Computed values

When Ni on the Al sublattice at the Σ5 (310)[001] symmetric tilt GB of Cu3Au-type Al3Sc (on the most open Al site of the GB, 1 solute/1.06 nm²) is calculated with r²SCAN (remark: not checked against measurements), the segregation energy from a substitutional site in bulk Al3Sc (negative if bound) is -0.18 eV.